Computed values

## gas-phase metathesis of Ni(CH2CHCH2)2 with SiH3N(CH3)2 yielding Ni(CH2CHCH2)(N(CH3)2) and SiH3CH2CHCH2
ωB97X-D3(BJ) results
singlet TS entropy with respect to the isolated reactants (step 1 of 2, 298 K, 1 bar): -209.1 J/(mol K)
zero-point part of the activation enthalpy with respect to the separated reactants in step 1 of the 2-step singlet mechanism: 10.2 kJ mol⁻¹